Computed values

AlO (Imm2) was studied in DFT-HSE06, where its longest Al–X distance (X = first-shell neighbor) equals 1.814 Å.